With HSE, we obtain for ZrCo5 (F-43m) a net spin moment of 1.34 μ_B/atom.
With vdW-DF3-opt2, we obtain for NbPt₃S₃Se₅ (P3m1) (+2.25% uniaxial strain along [0001]) an average DOS within approximately ±0.4 eV of the Fermi level of 0.313 states/eV per atom.
With HSE, we obtain for Li₂SrGeS₃Se (Cm) (on the lattice of Li2BaGeS3Se) a computed band gap E_g of 3.07 eV.
With LAK, we obtain for CsMgBiCl6 (P312) (at 3 GPa) a lowest photon energy hν with α ≥ 10 μm⁻¹ of 4.770 eV, a spectral reflectance at 589 nm of 9.524 %, an index of refraction at 589 nm of 1.893, a 589 nm extinction coefficient of 0.000, an index of refraction at 193 nm of 1.765 and a 193 nm extinction coefficient of 1.143.